Relaxed structures from a DFT study of a C vacancy near the interface of SiO2 on 4H-SiC(11-20)

They can include metastable forms and reference structures, such as a clean host or a free molecule. Learned potentials proposed many of the starting structures, and made any amorphous part.

A periodic cell (C79H4O57Si106, charge -1, net moment 1 μB), relaxed in r2SCAN:
246
Lattice="10.6618 0 0 0 10.0772 0 0.455 0.5969 26.1351" pbc="T T T"
C 8.104 2.126 0.518
Si 2.803 0.166 0.617
C 2.822 2.089 0.586
C 6.42 9.529 0.61
Si 8.12 0.222 0.708
Si 4.57 5.199 0.719
C 4.549 7.089 0.655
C 10.045 7.234 0.733
Si 6.342 7.635 0.661
C 1.082 9.526 0.748
Si 1.018 2.647 0.769
Si 6.33 2.736 0.767
C 0.932 4.544 0.776
C 6.337 4.608 0.813
Si 9.919 5.364 0.784
Si 1.17 7.682 0.884
Si 9.018 2.743 2.138
Si 0.124 0.186 2.221
Si 5.446 0.164 2.159
Si 3.695 2.683 2.188
C 3.683 4.567 2.239
C 7.266 7.121 2.219
Si 9.043 7.785 2.232
C 3.672 9.63 2.189
C 9.012 9.673 2.223
C 0.117 2.07 2.259
C 5.46 2.053 2.255
C 9.025 4.635 2.266
Si 1.909 5.177 2.29
Si 7.246 5.237 2.31
Si 3.716 7.726 2.25
C 1.978 7.048 2.367
Si 2.799 0.183 3.747
C 2.792 2.076 3.739
C 8.13 2.104 3.717
C 6.354 9.632 3.719
Si 8.125 0.211 3.758
Si 1.009 2.697 3.797
Si 6.348 2.698 3.786
C 1.014 4.578 3.817
C 6.346 4.589 3.813
Si 4.574 5.216 3.789
Si 9.906 5.229 3.809
C 4.607 7.116 3.775
C 9.911 7.131 3.78
Si 1.032 7.736 3.823
Si 6.375 7.748 3.768
C 1.025 9.626 3.757
Si 0.13 0.186 5.308
Si 5.461 0.185 5.287
C 0.125 2.077 5.323
C 5.46 2.079 5.315
Si 3.681 2.703 5.3
Si 9.013 2.711 5.297
C 3.684 4.594 5.323
C 9.014 4.599 5.331
Si 1.908 5.221 5.346
Si 7.236 5.226 5.344
C 1.917 7.117 5.343
C 7.247 7.123 5.311
Si 3.695 7.742 5.317
Si 9.019 7.752 5.32
C 3.686 9.631 5.286
C 9.01 9.643 5.295
Si 2.798 0.188 6.837
Si 8.124 0.192 6.844
C 2.793 2.085 6.836
C 8.121 2.087 6.836
C 1.018 9.636 6.842
C 6.348 9.636 6.827
Si 1.014 2.706 6.869
Si 6.343 2.707 6.864
C 1.017 4.594 6.874
C 6.347 4.597 6.871
Si 4.572 5.23 6.874
Si 9.903 5.229 6.871
C 4.577 7.124 6.852
C 9.907 7.126 6.853
Si 1.024 7.747 6.87
Si 6.351 7.748 6.853
Si 5.458 0.191 8.382
Si 10.788 0.193 8.391
C 5.455 2.087 8.398
C 10.783 2.087 8.404
Si 3.676 2.718 8.39
Si 9.008 2.711 8.394
C 3.686 4.605 8.411
C 9.011 4.599 8.396
Si 1.907 5.229 8.418
Si 7.235 5.231 8.413
C 1.91 7.124 8.392
C 7.237 7.126 8.385
Si 3.686 7.747 8.405
Si 9.012 7.75 8.395
C 3.683 9.638 8.367
C 9.011 9.639 8.376
C 2.781 2.102 9.907
C 8.117 2.085 9.928
C 1.015 4.6 9.95
C 6.349 4.599 9.947
Si 9.902 5.232 9.938
C 4.584 7.122 9.935
C 9.899 7.126 9.922
Si 6.35 7.748 9.933
Si 1.02 7.751 9.926
C 1.015 9.644 9.915
C 6.349 9.64 9.913
Si 2.789 10.288 9.903
Si 8.125 10.266 9.926
Si 1.008 2.715 9.959
Si 6.34 2.713 9.953
Si 4.573 5.232 9.978
C 1.909 7.12 11.424
C 3.681 9.68 11.401
C 5.448 2.097 11.49
C 10.772 2.088 11.513
Si 3.668 2.708 11.468
Si 9.002 2.712 11.474
C 3.691 4.597 11.515
C 9.014 4.599 11.467
Si 1.928 5.234 11.493
Si 7.222 5.224 11.499
C 7.24 7.12 11.462
Si 9.032 7.748 11.48
Si 3.693 7.805 11.476
C 9.019 9.636 11.453
Si 5.453 10.287 11.454
Si 10.795 10.264 11.471
C 2.739 2.014 12.927
C 8.094 2.076 13.004
C 1.072 4.606 13.05
C 6.343 4.591 13.05
Si 9.948 5.236 12.983
C 9.952 7.117 13.004
Si 1.085 7.722 12.993
Si 6.373 7.821 12.982
C 1.017 9.608 12.987
C 6.368 9.694 12.967
Si 2.793 10.207 12.969
Si 8.127 10.258 12.997
Si 1.029 2.718 13.069
Si 6.319 2.702 13.068
Si 4.51 5.155 13.191
Si 4.073 7.413 13.952
C 2.157 7.131 14.409
C 3.814 9.39 14.352
Si 3.543 2.477 14.502
Si 8.99 2.738 14.45
C 9.036 4.616 14.492
Si 7.275 5.304 14.508
C 7.291 7.161 14.504
Si 9.036 7.711 14.539
C 9.029 9.569 14.484
Si 10.759 10.191 14.518
C 5.358 1.997 14.595
C 10.733 2.023 14.601
Si 1.998 5.288 14.606
Si 5.471 10.184 14.552
C 3.653 4.333 14.702
H 8.533 9.95 15.385
H 2.863 1.819 15.635
O 4.778 7.164 15.562
O 3.223 9.342 15.685
O 0.949 5.076 15.836
Si 1.953 8.308 15.84
O 0.715 9.391 15.799
O 6.191 9.427 15.826
O 5.475 2.627 15.927
O 6.424 4.951 15.859
Si 10.009 5.328 15.923
O 9.703 6.938 15.877
Si 6.245 7.774 15.93
O 8.452 2.346 15.97
O 0.343 2.432 16.015
Si 4.978 4.217 16.02
Si 9.68 2.819 16.945
O 9.598 4.435 17.233
O 1.785 7.553 17.268
O 6.857 7.448 17.425
O 4.393 4.584 17.476
O 9.651 2.077 18.348
Si 1.78 7.723 18.862
Si 7.139 8.089 18.89
O 8.606 8.806 18.948
Si 4.605 4.22 19.015
O 3.351 7.964 19.216
O 5.869 9.072 19.161
O 4.098 2.727 19.295
O 0.641 8.817 19.279
O 6.171 4.281 19.388
O 3.64 10.366 19.643
O 1.447 6.401 19.758
Si 9.325 2.067 19.92
Si 4.412 8.991 19.851
Si 9.858 9.14 19.945
O 3.783 5.216 19.965
O 7.163 7.056 20.138
Si 3.322 1.713 20.247
O 1.743 2.031 20.24
O 7.781 2.391 20.236
O 9.739 0.601 20.406
Si 6.908 3.665 20.689
O 10.169 3.158 20.757
Si 2.477 5.675 20.784
Si 1.001 2.976 21.317
O 1.713 4.417 21.439
O 7.761 4.854 21.358
O 9.751 8.367 21.361
O 4.617 8.63 21.415
Si 7.171 6.338 21.585
O 3.735 1.756 21.807
O 5.821 3.245 21.79
O 3.014 6.614 22.001
O 5.657 6.333 22.181
Si 4.411 7.352 22.381
Si 5.008 2.192 22.68
O 8.103 7.016 22.723
O 1.032 2.287 22.797
Si 9.006 8.352 22.788
O 5.913 0.909 22.988
O 8.028 9.597 23.103
Si 7.213 0.658 23.915
O 8.083 2.034 23.927
O 4.402 7.883 23.907
O 10.048 3.774 24.043
O 10.139 8.283 23.954
O 4.528 2.879 24.05
Si 0.866 3.133 24.163
O 2.229 4.026 24.343
O 7.597 4.569 24.433
Si 8.65 3.311 24.745
Si 3.641 3.667 25.127
Si 3.962 8.355 25.376
Si 10.302 8.984 25.395
O 6.485 10.465 25.369
O 4.324 5.097 25.53
Si 7.769 5.802 25.505
O 7.45 7.427 25.464
O 0.967 9.962 25.519
O 3.872 9.995 25.476
O 9.148 10.121 25.518
O 0.761 2.459 25.637
H 6.018 2.89 25.737
O 9.38 5.657 25.678
O 2.471 7.751 25.701
H 1.913 5.537 26.041

A periodic cell (C79H4O57Si106), relaxed in r2SCAN:
246
Lattice="10.6618 0 0 0 10.0772 0 0.455 0.5969 26.1351" pbc="T T T"
C 8.098 2.12 0.52
Si 2.798 0.162 0.621
C 2.819 2.084 0.583
C 6.412 9.524 0.61
Si 8.113 0.217 0.71
Si 4.565 5.194 0.718
C 4.544 7.083 0.661
C 10.041 7.228 0.74
Si 6.335 7.629 0.662
Si 1.014 2.64 0.765
Si 6.324 2.729 0.766
C 0.925 4.536 0.776
C 6.33 4.601 0.813
Si 9.913 5.359 0.782
C 1.079 9.52 0.756
Si 1.166 7.676 0.887
Si 9.013 2.735 2.135
Si 0.118 0.178 2.223
Si 5.441 0.155 2.16
Si 3.69 2.674 2.183
C 3.676 4.558 2.238
C 7.26 7.114 2.224
Si 9.037 7.777 2.233
C 3.667 9.622 2.196
C 9.005 9.665 2.228
C 5.455 2.044 2.257
C 0.112 2.062 2.259
C 9.019 4.627 2.266
Si 1.903 5.168 2.285
Si 7.24 5.229 2.307
Si 3.71 7.718 2.252
C 1.973 7.038 2.372
Si 2.793 0.172 3.748
C 2.786 2.064 3.739
C 8.126 2.094 3.72
C 6.348 9.622 3.727
Si 8.119 0.201 3.759
Si 1.004 2.685 3.792
Si 6.343 2.688 3.783
C 1.007 4.567 3.815
C 6.34 4.578 3.813
Si 4.568 5.204 3.781
Si 9.9 5.219 3.805
C 4.601 7.104 3.779
C 9.903 7.121 3.786
Si 1.025 7.725 3.823
Si 6.369 7.738 3.769
C 1.019 9.614 3.764
Si 0.124 0.173 5.308
Si 5.456 0.172 5.289
C 0.119 2.064 5.324
C 5.455 2.065 5.318
Si 3.676 2.686 5.292
Si 9.008 2.7 5.293
C 3.676 4.577 5.315
C 9.007 4.587 5.331
Si 1.901 5.207 5.336
Si 7.231 5.214 5.338
C 1.909 7.103 5.348
C 7.239 7.111 5.321
Si 3.687 7.728 5.313
Si 9.011 7.74 5.321
C 3.681 9.616 5.295
C 9.004 9.632 5.303
Si 2.791 0.168 6.84
Si 8.12 0.181 6.846
C 2.787 2.062 6.835
C 8.117 2.075 6.841
C 6.343 9.622 6.84
Si 1.008 2.69 6.862
Si 6.34 2.693 6.86
C 1.009 4.578 6.867
C 6.341 4.583 6.871
Si 4.566 5.206 6.853
Si 9.896 5.217 6.864
C 4.569 7.101 6.853
C 9.896 7.114 6.863
Si 1.013 7.731 6.867
Si 6.344 7.734 6.859
C 1.012 9.619 6.851
C 5.454 2.071 8.403
C 10.779 2.07 8.405
Si 3.672 2.679 8.378
Si 9.004 2.7 8.39
C 3.673 4.57 8.384
C 9.005 4.589 8.395
Si 1.897 5.208 8.4
Si 7.231 5.22 8.405
C 1.896 7.105 8.399
C 7.225 7.116 8.408
Si 3.674 7.723 8.386
Si 8.998 7.742 8.399
C 3.683 9.608 8.383
C 9.005 9.631 8.389
Si 5.459 10.252 8.39
Si 10.785 10.256 8.391
C 2.781 2.037 9.907
C 8.118 2.084 9.937
C 1.001 4.575 9.929
C 6.351 4.591 9.947
Si 4.572 5.19 9.914
Si 9.89 5.226 9.928
C 4.58 7.082 9.923
C 9.872 7.121 9.941
Si 0.987 7.738 9.92
C 1.01 9.625 9.932
C 6.346 9.633 9.935
Si 2.795 10.218 9.925
Si 8.125 10.265 9.936
Si 1.003 2.687 9.951
Si 6.342 2.701 9.951
Si 6.346 7.747 9.959
Si 3.662 2.667 11.432
C 3.658 4.538 11.422
C 1.867 7.091 11.423
Si 3.626 7.636 11.423
C 5.444 2.087 11.498
C 10.771 2.098 11.519
Si 9.003 2.731 11.474
C 9.016 4.62 11.47
Si 1.893 5.201 11.455
Si 7.23 5.258 11.486
C 7.202 7.15 11.531
Si 9.018 7.765 11.509
C 3.71 9.56 11.486
C 9.017 9.652 11.474
Si 5.472 10.263 11.487
Si 10.793 10.273 11.479
C 2.745 2.039 12.918
C 8.096 2.123 13.015
C 1.083 4.635 13.043
C 6.333 4.671 13.033
Si 4.496 5.167 12.957
Si 9.954 5.264 12.984
C 9.973 7.146 13.03
Si 1.101 7.757 13.006
C 1.025 9.635 12.997
C 6.385 9.736 13.019
Si 2.791 10.232 12.995
Si 8.138 10.296 13.017
Si 1.029 2.742 13.068
Si 6.321 2.743 13.061
Si 6.385 7.858 13.145
Si 4.171 7.658 14.16
Si 3.576 2.603 14.442
C 2.235 7.213 14.429
C 3.801 9.528 14.431
Si 9 2.779 14.462
C 9.052 4.655 14.5
Si 7.301 5.361 14.524
C 9.047 9.611 14.501
Si 10.766 10.236 14.524
C 5.368 2.08 14.596
C 10.745 2.061 14.601
C 3.725 4.512 14.588
Si 2.029 5.366 14.572
C 7.363 7.209 14.593
Si 9.092 7.751 14.582
Si 5.501 10.27 14.594
H 8.564 9.993 15.408
H 2.869 2.108 15.64
O 4.808 7.235 15.68
O 1.002 5.104 15.805
O 0.715 9.444 15.812
O 3.214 9.44 15.757
O 5.456 2.73 15.908
O 6.449 5.022 15.872
Si 10.061 5.357 15.929
O 9.796 6.974 15.895
Si 1.949 8.372 15.889
O 6.212 9.488 15.86
O 8.472 2.387 15.982
O 0.364 2.462 16.009
Si 4.99 4.327 15.998
Si 6.317 7.837 16.006
Si 9.71 2.843 16.959
O 9.656 4.463 17.234
O 1.781 7.599 17.294
O 4.361 4.652 17.439
O 6.91 7.497 17.479
O 9.688 2.094 18.353
Si 1.785 7.771 18.897
Si 7.168 8.147 18.95
Si 4.579 4.266 18.986
O 8.626 8.869 18.979
O 3.358 8.011 19.222
O 5.882 9.112 19.186
O 4.034 2.786 19.252
O 6.148 4.297 19.349
O 0.655 8.873 19.305
O 3.671 10.414 19.629
O 1.444 6.444 19.776
Si 9.334 2.104 19.925
O 3.784 5.279 19.936
Si 4.42 9.032 19.87
Si 9.876 9.191 19.984
Si 3.308 1.752 20.229
O 1.723 2.034 20.233
O 7.781 2.427 20.187
O 7.189 7.101 20.174
O 9.747 0.649 20.444
Si 6.894 3.686 20.653
O 10.17 3.206 20.754
Si 2.483 5.703 20.787
Si 1.001 2.995 21.313
O 7.75 4.868 21.329
O 1.739 4.424 21.421
O 9.757 8.395 21.381
O 4.614 8.658 21.43
Si 7.18 6.349 21.604
O 3.728 1.798 21.787
O 5.819 3.254 21.758
O 3.021 6.63 22.008
O 5.663 6.355 22.186
Si 4.416 7.371 22.389
Si 5.007 2.213 22.664
O 8.127 7.002 22.74
O 1.027 2.301 22.788
Si 9.006 8.355 22.806
O 5.905 0.924 22.979
O 8.007 9.584 23.115
Si 7.197 0.659 23.913
O 8.078 2.026 23.927
O 4.407 7.889 23.916
O 4.533 2.898 24.037
O 10.041 3.772 24.046
O 10.142 8.284 23.964
Si 0.86 3.133 24.163
O 2.223 4.025 24.345
O 7.589 4.563 24.433
Si 8.643 3.305 24.743
Si 3.638 3.667 25.121
Si 3.958 8.353 25.383
Si 10.301 8.982 25.404
O 6.476 10.465 25.372
O 4.316 5.097 25.531
Si 7.763 5.797 25.503
O 7.443 7.421 25.467
O 0.967 9.958 25.528
O 3.868 9.992 25.483
O 9.147 10.117 25.525
O 0.757 2.452 25.634
H 6.009 2.882 25.739
O 9.373 5.653 25.679
O 2.468 7.745 25.706
H 1.907 5.53 26.041

A periodic cell (C79H4O57Si106), relaxed in r2SCAN:
246
Lattice="10.6618 0 0 0 10.0772 0 0.455 0.5969 26.1351" pbc="T T T"
C 8.113 2.129 0.519
Si 2.812 0.17 0.615
C 2.83 2.092 0.588
C 6.429 9.533 0.61
Si 8.13 0.226 0.706
Si 4.58 5.202 0.715
C 4.56 7.092 0.654
C 10.057 7.237 0.734
Si 6.352 7.638 0.656
C 1.093 9.529 0.749
Si 1.027 2.65 0.77
Si 6.339 2.739 0.764
C 0.942 4.546 0.777
C 6.346 4.611 0.811
Si 9.929 5.368 0.781
Si 1.182 7.685 0.883
Si 9.029 2.746 2.134
Si 0.135 0.189 2.219
Si 5.457 0.167 2.154
Si 3.705 2.686 2.185
C 3.693 4.57 2.239
C 7.279 7.124 2.216
Si 3.728 7.729 2.245
Si 9.055 7.788 2.228
C 3.683 9.633 2.189
C 9.023 9.675 2.223
C 0.127 2.073 2.262
C 5.47 2.055 2.254
C 9.036 4.638 2.266
Si 1.92 5.18 2.288
Si 7.257 5.24 2.304
C 1.99 7.051 2.368
Si 2.81 0.186 3.742
C 2.802 2.079 3.74
C 8.141 2.107 3.718
C 6.366 9.634 3.717
Si 8.136 0.213 3.753
Si 1.02 2.699 3.795
Si 6.359 2.701 3.78
C 1.025 4.581 3.82
C 6.357 4.591 3.811
Si 4.585 5.218 3.783
Si 9.918 5.231 3.805
C 4.62 7.118 3.771
C 9.924 7.134 3.78
Si 1.045 7.738 3.821
Si 6.388 7.75 3.758
C 1.036 9.628 3.76
Si 0.142 0.188 5.305
Si 5.473 0.188 5.277
C 0.136 2.079 5.327
C 5.471 2.08 5.313
Si 3.692 2.704 5.294
Si 9.024 2.713 5.291
C 3.695 4.595 5.324
C 9.026 4.601 5.332
Si 1.92 5.223 5.343
Si 7.249 5.228 5.335
C 1.932 7.119 5.347
C 7.263 7.124 5.302
Si 3.71 7.745 5.304
Si 9.034 7.754 5.313
C 3.698 9.634 5.285
C 9.023 9.645 5.295
Si 2.808 0.192 6.828
Si 8.138 0.194 6.837
C 2.802 2.087 6.837
C 8.133 2.088 6.837
C 4.597 7.124 6.84
Si 6.373 7.75 6.834
C 1.03 9.638 6.847
C 6.362 9.638 6.823
Si 1.024 2.708 6.866
Si 6.354 2.709 6.854
C 1.029 4.596 6.879
C 6.358 4.598 6.868
Si 4.584 5.23 6.866
Si 9.916 5.23 6.866
C 9.928 7.127 6.852
Si 1.04 7.749 6.869
Si 5.469 0.195 8.365
Si 10.801 0.193 8.39
C 5.461 2.088 8.392
C 10.794 2.088 8.411
Si 3.683 2.716 8.383
Si 9.017 2.711 8.388
C 3.692 4.602 8.414
C 9.024 4.601 8.399
Si 1.916 5.229 8.419
Si 7.249 5.231 8.4
C 1.931 7.125 8.403
C 7.273 7.125 8.364
Si 3.702 7.751 8.371
Si 9.048 7.751 8.388
C 3.692 9.641 8.366
C 9.026 9.639 8.377
C 2.788 2.104 9.916
C 8.118 2.085 9.923
Si 6.343 2.715 9.936
C 6.351 4.598 9.937
Si 9.909 5.23 9.939
C 4.618 7.116 9.883
C 9.946 7.126 9.935
Si 6.383 7.75 9.882
Si 1.074 7.754 9.948
C 1.028 9.643 9.93
C 6.356 9.642 9.903
Si 2.795 10.288 9.897
Si 8.132 10.268 9.913
Si 1.01 2.716 9.963
C 1.024 4.606 9.967
Si 4.58 5.228 9.966
C 7.265 7.117 11.415
Si 3.834 7.821 11.416
C 3.694 9.672 11.406
Si 5.454 10.308 11.431
C 5.44 2.107 11.477
C 10.762 2.084 11.518
Si 3.664 2.707 11.472
Si 8.991 2.708 11.468
C 3.69 4.613 11.534
C 9.003 4.595 11.466
Si 1.931 5.232 11.513
Si 7.213 5.222 11.481
C 2.012 7.129 11.494
Si 9.048 7.749 11.463
C 9.013 9.636 11.452
Si 10.79 10.262 11.475
Si 6.297 7.836 12.832
C 2.727 1.997 12.933
C 8.062 2.075 12.996
C 6.295 4.602 13.038
Si 9.921 5.226 12.983
C 9.94 7.111 13.002
Si 1.079 7.722 13.021
C 1.002 9.601 13.009
C 6.331 9.69 12.951
Si 2.778 10.185 12.964
Si 8.1 10.256 12.983
Si 1.006 2.704 13.074
Si 6.29 2.699 13.057
C 1.05 4.599 13.065
Si 4.464 5.144 13.226
Si 3.93 7.344 14.252
Si 8.95 2.733 14.448
C 7.157 7.163 14.429
C 3.783 9.336 14.366
Si 3.512 2.464 14.513
C 8.982 4.615 14.48
Si 7.221 5.298 14.487
C 2.073 7.112 14.501
Si 8.954 7.706 14.496
C 8.983 9.559 14.472
Si 5.448 10.165 14.548
Si 10.713 10.193 14.526
C 5.325 1.982 14.588
C 10.697 2.024 14.604
Si 1.92 5.251 14.649
C 3.607 4.324 14.731
H 8.488 9.941 15.373
H 2.836 1.803 15.647
O 4.737 7.158 15.722
O 3.152 9.327 15.683
O 6.382 4.947 15.845
O 0.638 9.415 15.837
O 6.164 9.423 15.829
O 5.451 2.603 15.921
O 0.857 5.073 15.864
Si 9.914 5.323 15.931
O 9.571 6.929 15.853
Si 1.85 8.325 15.906
O 8.411 2.328 15.961
O 0.297 2.435 16.015
Si 4.953 4.189 16.046
Si 6.242 7.779 15.959
Si 9.628 2.806 16.952
O 9.503 4.424 17.23
O 1.713 7.558 17.314
O 6.912 7.447 17.41
O 4.376 4.566 17.491
O 9.623 2.065 18.351
Si 1.759 7.74 18.915
Si 7.162 8.078 18.9
Si 4.589 4.234 19.044
O 8.615 8.814 18.955
O 5.868 9.032 19.139
O 3.335 7.986 19.205
O 4.047 2.761 19.332
O 0.64 8.852 19.314
O 6.16 4.279 19.391
O 3.692 10.385 19.626
O 1.431 6.419 19.807
Si 4.418 8.988 19.848
Si 9.313 2.073 19.932
O 3.786 5.273 19.957
Si 9.851 9.155 19.973
O 7.189 7.04 20.137
O 7.769 2.394 20.241
Si 3.313 1.7 20.268
O 1.726 1.975 20.26
O 9.718 0.612 20.432
O 10.176 3.167 20.744
Si 6.894 3.663 20.698
Si 2.479 5.677 20.808
Si 1.001 2.956 21.319
O 1.745 4.384 21.421
O 7.757 4.843 21.368
O 9.745 8.365 21.373
O 4.614 8.622 21.409
Si 7.179 6.331 21.594
O 3.726 1.731 21.827
O 5.795 3.244 21.784
O 3.015 6.607 22.029
O 5.661 6.335 22.175
Si 4.416 7.351 22.388
Si 5.003 2.183 22.687
O 8.108 7.007 22.733
O 1.023 2.282 22.803
Si 9.007 8.346 22.804
O 5.922 0.908 22.986
O 8.028 9.59 23.113
Si 7.22 0.66 23.917
O 8.091 2.034 23.925
O 4.419 7.891 23.908
O 10.055 3.781 24.046
O 10.147 8.279 23.96
O 4.534 2.874 24.058
Si 0.869 3.133 24.167
O 2.235 4.024 24.342
O 7.603 4.571 24.433
Si 8.656 3.313 24.742
Si 3.647 3.669 25.128
Si 3.973 8.36 25.375
Si 10.313 8.987 25.397
O 6.493 10.471 25.373
O 4.331 5.098 25.53
Si 7.778 5.806 25.501
O 7.46 7.43 25.461
O 0.978 9.965 25.521
O 3.883 10 25.476
O 9.159 10.123 25.519
O 0.766 2.461 25.642
H 6.026 2.892 25.737
O 9.388 5.661 25.679
O 2.483 7.754 25.702
H 1.925 5.54 26.042

A periodic cell (C79H4O57Si106, charge +1, net moment 1 μB), relaxed in r2SCAN:
246
Lattice="10.6618 0 0 0 10.0772 0 0.455 0.5969 26.1351" pbc="T T T"
C 8.099 2.122 0.517
Si 2.797 0.165 0.612
C 2.817 2.087 0.586
C 6.414 9.526 0.606
Si 8.114 0.22 0.702
Si 4.566 5.196 0.712
C 4.545 7.086 0.655
C 10.042 7.231 0.734
Si 6.336 7.632 0.653
C 1.078 9.523 0.749
Si 1.014 2.644 0.766
Si 6.325 2.732 0.76
C 0.927 4.541 0.776
C 6.331 4.604 0.81
Si 9.915 5.362 0.776
Si 1.166 7.679 0.88
Si 5.441 0.161 2.15
Si 9.014 2.74 2.127
Si 0.119 0.183 2.215
Si 3.691 2.679 2.18
C 3.678 4.563 2.239
C 7.262 7.118 2.218
Si 3.712 7.723 2.243
Si 9.039 7.782 2.224
C 3.668 9.627 2.191
C 9.007 9.669 2.223
C 5.456 2.049 2.254
C 0.113 2.067 2.261
C 9.021 4.631 2.264
Si 1.905 5.174 2.282
Si 7.242 5.234 2.3
C 1.975 7.044 2.368
Si 2.794 0.18 3.738
Si 8.12 0.207 3.748
C 2.788 2.072 3.741
C 8.127 2.1 3.718
C 6.35 9.628 3.719
Si 1.006 2.693 3.789
Si 6.345 2.694 3.775
C 1.01 4.574 3.818
C 6.342 4.584 3.811
Si 4.571 5.211 3.778
Si 9.903 5.225 3.799
C 4.604 7.111 3.776
C 9.907 7.127 3.781
Si 1.028 7.732 3.815
Si 6.372 7.744 3.756
C 1.021 9.621 3.76
Si 0.126 0.182 5.298
Si 5.458 0.181 5.273
C 0.121 2.072 5.326
C 5.457 2.073 5.315
Si 3.678 2.697 5.288
Si 9.009 2.706 5.285
C 3.68 4.588 5.324
C 9.011 4.593 5.332
Si 1.905 5.216 5.335
Si 7.234 5.221 5.33
C 1.915 7.112 5.347
C 7.245 7.117 5.309
Si 3.691 7.738 5.302
Si 9.016 7.747 5.309
C 3.682 9.626 5.289
C 9.007 9.638 5.297
Si 2.791 0.185 6.823
Si 8.122 0.187 6.831
C 2.789 2.079 6.839
C 8.119 2.081 6.838
Si 6.342 2.701 6.849
Si 6.354 7.743 6.835
C 1.014 9.63 6.847
C 6.345 9.63 6.829
Si 1.009 2.701 6.859
C 1.014 4.589 6.877
C 6.344 4.59 6.87
Si 4.57 5.219 6.858
Si 9.901 5.222 6.859
C 4.579 7.115 6.851
C 9.906 7.119 6.856
Si 1.02 7.742 6.859
C 5.45 2.08 8.397
C 10.78 2.081 8.41
Si 3.673 2.706 8.376
Si 9.004 2.704 8.382
C 3.68 4.594 8.412
C 9.01 4.593 8.399
Si 1.901 5.219 8.407
Si 7.235 5.221 8.395
C 1.909 7.117 8.401
C 7.244 7.118 8.382
Si 3.679 7.746 8.366
Si 9.02 7.745 8.382
C 3.678 9.632 8.373
C 9.008 9.632 8.381
Si 5.456 10.265 8.364
Si 10.783 10.265 8.38
C 2.778 2.092 9.917
C 8.109 2.079 9.929
Si 6.335 2.702 9.936
C 6.343 4.591 9.944
Si 9.896 5.218 9.931
C 4.595 7.107 9.92
C 9.911 7.116 9.935
Si 1.025 7.75 9.919
Si 6.363 7.75 9.899
C 1.009 9.637 9.928
C 6.342 9.634 9.913
Si 2.776 10.28 9.89
Si 8.121 10.263 9.912
Si 0.997 2.705 9.955
C 1.013 4.594 9.958
Si 4.572 5.211 9.952
Si 3.67 7.816 11.342
C 7.237 7.109 11.445
C 3.678 9.653 11.429
Si 5.449 10.285 11.437
C 5.434 2.088 11.489
C 10.758 2.083 11.52
Si 3.657 2.69 11.464
Si 8.987 2.702 11.467
C 3.683 4.6 11.515
C 9.005 4.591 11.47
Si 1.912 5.213 11.495
Si 7.22 5.208 11.478
C 1.944 7.114 11.469
Si 9.044 7.747 11.471
C 9.002 9.631 11.458
Si 10.779 10.263 11.471
C 2.726 2.013 12.936
Si 6.441 7.829 12.939
C 8.066 2.067 13.006
C 6.323 4.596 13.042
Si 9.928 5.224 12.985
C 9.942 7.111 13.011
Si 1.065 7.733 13.011
C 0.995 9.608 13.003
C 6.322 9.668 12.973
Si 2.759 10.21 12.977
Si 8.109 10.252 12.995
Si 1.002 2.709 13.074
Si 6.3 2.688 13.059
C 1.058 4.604 13.059
Si 4.506 5.094 13.154
Si 3.948 7.472 14.203
C 3.77 9.405 14.389
Si 3.53 2.503 14.5
Si 8.962 2.729 14.46
C 9.008 4.611 14.489
Si 7.257 5.286 14.508
C 2.115 7.135 14.464
C 7.226 7.154 14.482
Si 9.009 7.707 14.532
C 8.992 9.561 14.486
Si 10.719 10.2 14.526
C 5.335 2.001 14.592
C 10.708 2.026 14.606
Si 1.955 5.274 14.622
Si 5.452 10.188 14.572
C 3.654 4.382 14.693
H 8.503 9.944 15.39
O 4.768 7.166 15.63
H 2.844 1.905 15.661
O 3.168 9.351 15.715
O 0.907 5.079 15.844
O 0.653 9.408 15.822
O 6.169 9.424 15.835
O 5.46 2.631 15.915
O 6.406 4.964 15.859
Si 9.963 5.314 15.94
O 9.639 6.926 15.869
Si 1.871 8.331 15.915
O 8.425 2.331 15.97
O 0.312 2.435 16.013
Si 6.263 7.782 15.975
Si 4.972 4.219 16.051
Si 9.648 2.798 16.967
O 9.551 4.42 17.234
O 1.72 7.545 17.302
O 6.894 7.433 17.424
O 4.365 4.589 17.478
O 9.634 2.052 18.356
Si 1.751 7.735 18.915
Si 7.15 8.073 18.92
Si 4.571 4.242 19.04
O 8.604 8.802 18.95
O 5.859 9.03 19.135
O 3.322 8.005 19.19
O 3.986 2.784 19.31
O 0.622 8.84 19.294
O 6.145 4.256 19.37
O 3.709 10.4 19.618
O 1.429 6.413 19.799
Si 9.307 2.063 19.94
O 3.791 5.3 19.947
Si 4.41 8.993 19.851
Si 9.839 9.143 19.974
O 7.17 7.033 20.147
O 7.76 2.387 20.223
Si 3.293 1.704 20.262
O 1.702 1.946 20.26
O 9.705 0.598 20.433
O 10.165 3.16 20.749
Si 6.881 3.652 20.686
Si 2.475 5.671 20.805
Si 0.992 2.942 21.318
O 1.753 4.364 21.397
O 7.74 4.833 21.355
O 9.733 8.349 21.37
O 4.6 8.612 21.405
Si 7.165 6.318 21.604
O 3.709 1.742 21.818
O 5.78 3.234 21.768
O 3.001 6.6 22.029
O 5.647 6.325 22.183
Si 4.403 7.343 22.39
Si 4.989 2.181 22.681
O 8.1 6.992 22.737
O 1.013 2.276 22.803
Si 8.994 8.336 22.804
O 5.905 0.903 22.98
O 8.012 9.578 23.109
Si 7.203 0.651 23.911
O 8.075 2.024 23.922
O 4.405 7.888 23.908
O 10.04 3.773 24.043
O 10.135 8.272 23.958
O 4.525 2.874 24.052
Si 0.854 3.127 24.167
O 2.219 4.019 24.341
O 7.586 4.562 24.431
Si 8.64 3.305 24.736
Si 3.633 3.665 25.122
Si 3.957 8.355 25.374
Si 10.299 8.981 25.394
O 6.477 10.463 25.369
O 4.315 5.094 25.529
Si 7.763 5.798 25.497
O 7.445 7.423 25.462
O 0.965 9.958 25.522
O 3.869 9.995 25.478
O 9.146 10.116 25.518
O 0.751 2.455 25.642
H 6.009 2.882 25.736
O 9.373 5.654 25.677
O 2.469 7.746 25.703
H 1.91 5.533 26.04
